{"compound": "Al6Ba5", "space_group": "No. 187", "method": "HSE", "mean atomic volume [Å3/atom]": 32.6}
{"compound": "As2BrClH4Hg2", "space_group": "No. 25", "method": "r2SCAN+D3(BJ)", "formation energy from the elements [eV/atom]": -0.20}